Q: What does scalar-relativistic MP2 give for an isolated neutral C–Ru atom pair (zero of energy at infinitely separated atoms, lowest electronic state obtained) (remark: not checked against measurements)?
A: The interaction potential at an internuclear distance of 1 Å is 24.20 eV, the interaction potential at an internuclear distance of 1.1 Å is 9.557 eV and the interaction potential at an internuclear distance of 1.2 Å is 1.112 eV.

Q: What does scalar-relativistic CCSD(T) give for an isolated neutral Mn–Ga atom pair (zero of energy at infinitely separated atoms, lowest electronic state obtained) (remark: not checked against measurements)?
A: The interaction potential at an internuclear distance of 1.3 Å is 26.03 eV, the interaction potential at an internuclear distance of 1.4 Å is 16.89 eV, the interaction potential at an internuclear distance of 1.5 Å is 11.03 eV, the interaction potential at an internuclear distance of 1.6 Å is 7.216 eV, the interaction potential at an internuclear distance of 1.8 Å is 3.098 eV and the interaction potential at an internuclear distance of 2 Å is 1.417 eV.

Q: What does scalar-relativistic r2SCAN give for an isolated neutral Ti–Lu atom pair (zero of energy at infinitely separated atoms, lowest electronic state obtained) (remark: not checked against measurements)?
A: The interaction potential at an internuclear distance of 0.7 Å is 609.3 eV, the interaction potential at an internuclear distance of 0.8 Å is 353.3 eV and the interaction potential at an internuclear distance of 0.9 Å is 208.8 eV.

Q: What does scalar-relativistic ωB97M-V give for an isolated neutral O–Re atom pair (zero of energy at infinitely separated atoms, lowest electronic state obtained) (remark: not checked against measurements; lacks spin-orbit coupling, which matters here)?
A: The interaction potential at an internuclear distance of 0.8 Å is 145.8 eV, the interaction potential at an internuclear distance of 0.9 Å is 81.27 eV, the interaction potential at an internuclear distance of 1 Å is 44.68 eV, the interaction potential at an internuclear distance of 1.1 Å is 22.80 eV, the interaction potential at an internuclear distance of 1.2 Å is 9.690 eV and the interaction potential at an internuclear distance of 1.3 Å is 2.042 eV.

Task: estimate the scalar-relativistic Hartree-Fock result for an isolated neutral Rb–I atom pair (zero of energy at infinitely separated atoms, lowest electronic state obtained) (remark: not checked against measurements).
Answer: interaction potential at an internuclear distance of 0.3 Å 11418.6 eV, interaction potential at an internuclear distance of 0.35 Å 7829.7 eV, interaction potential at an internuclear distance of 0.4 Å 5404.2 eV, interaction potential at an internuclear distance of 0.45 Å 3847.4 eV, interaction potential at an internuclear distance of 0.5 Å 2837.3 eV and interaction potential at an internuclear distance of 0.6 Å 1658.9 eV

Q: What does scalar-relativistic PBE0 give for an isolated neutral Rb–Ag atom pair (zero of energy at infinitely separated atoms, lowest electronic state obtained) (remark: not checked against measurements)?
A: The interaction potential at an internuclear distance of 1.3 Å is 53.56 eV, the interaction potential at an internuclear distance of 1.4 Å is 35.44 eV, the interaction potential at an internuclear distance of 1.5 Å is 23.50 eV, the interaction potential at an internuclear distance of 1.6 Å is 15.58 eV, the interaction potential at an internuclear distance of 1.8 Å is 6.734 eV and the interaction potential at an internuclear distance of 2 Å is 2.655 eV.

Q: What does scalar-relativistic PBE0 give for an isolated neutral Kr–Ru atom pair (zero of energy at infinitely separated atoms, lowest electronic state obtained) (remark: not checked against measurements)?
A: The interaction potential at an internuclear distance of 0.8 Å is 477.5 eV, the interaction potential at an internuclear distance of 0.9 Å is 301.1 eV, the interaction potential at an internuclear distance of 1 Å is 189.7 eV, the interaction potential at an internuclear distance of 1.1 Å is 120.5 eV, the interaction potential at an internuclear distance of 1.2 Å is 77.23 eV and the interaction potential at an internuclear distance of 1.3 Å is 50.22 eV.

Q: What does scalar-relativistic ωB97M-V give for an isolated neutral Y–Pb atom pair (zero of energy at infinitely separated atoms, lowest electronic state obtained) (remark: not checked against measurements)?
A: The interaction potential at an internuclear distance of 0.35 Å is 10782.9 eV, the interaction potential at an internuclear distance of 0.4 Å is 7436.6 eV, the interaction potential at an internuclear distance of 0.45 Å is 5213.5 eV, the interaction potential at an internuclear distance of 0.5 Å is 3728.9 eV, the interaction potential at an internuclear distance of 0.6 Å is 2053.4 eV and the interaction potential at an internuclear distance of 0.7 Å is 1210.9 eV.

Q: What does scalar-relativistic r2SCAN give for an isolated neutral Ni–Cd atom pair (zero of energy at infinitely separated atoms, lowest electronic state obtained) (remark: not checked against measurements)?
A: The interaction potential at an internuclear distance of 0.3 Å is 8462.6 eV, the interaction potential at an internuclear distance of 0.35 Å is 5692.3 eV, the interaction potential at an internuclear distance of 0.4 Å is 3956.7 eV, the interaction potential at an internuclear distance of 0.45 Å is 2851.3 eV, the interaction potential at an internuclear distance of 0.5 Å is 2067.2 eV and the interaction potential at an internuclear distance of 0.6 Å is 1082.2 eV.

Q: What does scalar-relativistic PBE0 give for an isolated neutral Cr–Ag atom pair (zero of energy at infinitely separated atoms, lowest electronic state obtained) (remark: not checked against measurements)?
A: The interaction potential at an internuclear distance of 0.6 Å is 1016.1 eV, the interaction potential at an internuclear distance of 0.7 Å is 563.1 eV, the interaction potential at an internuclear distance of 0.8 Å is 328.7 eV, the interaction potential at an internuclear distance of 0.9 Å is 201.2 eV, the interaction potential at an internuclear distance of 1 Å is 127.2 eV and the interaction potential at an internuclear distance of 1.1 Å is 82.26 eV.

Q: What does scalar-relativistic LDA give for an isolated pair of neutral Si and Ge atoms (lowest electronic state found, relative to the separate atoms) (remark: not checked against measurements)?
A: The interaction potential at an internuclear distance of 0.5 Å is 882.1 eV, the interaction potential at an internuclear distance of 0.6 Å is 504.6 eV, the interaction potential at an internuclear distance of 0.7 Å is 285.9 eV, the interaction potential at an internuclear distance of 0.8 Å is 167.2 eV, the interaction potential at an internuclear distance of 0.9 Å is 102.3 eV and the interaction potential at an internuclear distance of 1 Å is 64.84 eV.

Task: estimate the scalar-relativistic PBE0 result for an isolated neutral P–Hf atom pair (zero of energy at infinitely separated atoms, lowest electronic state obtained) (remark: not checked against measurements).
Answer: interaction potential at an internuclear distance of 0.25 Å 10074.5 eV, interaction potential at an internuclear distance of 0.3 Å 6390.8 eV, interaction potential at an internuclear distance of 0.35 Å 4268.3 eV, interaction potential at an internuclear distance of 0.4 Å 2964.3 eV, interaction potential at an internuclear distance of 0.45 Å 2107.7 eV and interaction potential at an internuclear distance of 0.5 Å 1518.3 eV

Task: estimate the scalar-relativistic r2SCAN result for an isolated pair of neutral Si and Sn atoms (lowest electronic state found, relative to the separate atoms) (remark: not checked against measurements).
Answer: interaction potential at an internuclear distance of 1.3 Å 30.80 eV, interaction potential at an internuclear distance of 1.4 Å 20.15 eV, interaction potential at an internuclear distance of 1.5 Å 12.81 eV, interaction potential at an internuclear distance of 1.6 Å 7.706 eV, interaction potential at an internuclear distance of 1.8 Å 1.773 eV and interaction potential at an internuclear distance of 2 Å -1.090 eV

Task: estimate the scalar-relativistic r2SCAN result for an isolated neutral Ne–Al atom pair (zero of energy at infinitely separated atoms, lowest electronic state obtained) (remark: not checked against measurements).
Answer: interaction potential at an internuclear distance of 1.5 Å 3.349 eV, interaction potential at an internuclear distance of 1.6 Å 2.361 eV, interaction potential at an internuclear distance of 1.8 Å 1.267 eV, interaction potential at an internuclear distance of 2 Å 0.717 eV, interaction potential at an internuclear distance of 2.2 Å 0.406 eV and interaction potential at an internuclear distance of 2.4 Å 0.222 eV

Task: estimate the scalar-relativistic ωB97M-V result for an isolated neutral Br–Rh atom pair (zero of energy at infinitely separated atoms, lowest electronic state obtained) (remark: not checked against measurements).
Answer: interaction potential at an internuclear distance of 0.3 Å 9667.3 eV, interaction potential at an internuclear distance of 0.45 Å 3266.6 eV, interaction potential at an internuclear distance of 0.5 Å 2322.9 eV, interaction potential at an internuclear distance of 0.6 Å 1264.2 eV, interaction potential at an internuclear distance of 0.7 Å 748.8 eV and interaction potential at an internuclear distance of 0.8 Å 462.9 eV

Q: What does scalar-relativistic Hartree-Fock give for an isolated neutral O–Ta atom pair (zero of energy at infinitely separated atoms, lowest electronic state obtained) (remark: not checked against measurements)?
A: The interaction potential at an internuclear distance of 0.2 Å is 9165.9 eV, the interaction potential at an internuclear distance of 0.25 Å is 5599.8 eV, the interaction potential at an internuclear distance of 0.3 Å is 3636.0 eV, the interaction potential at an internuclear distance of 0.35 Å is 2427.9 eV, the interaction potential at an internuclear distance of 0.4 Å is 1667.3 eV and the interaction potential at an internuclear distance of 0.45 Å is 1180.8 eV.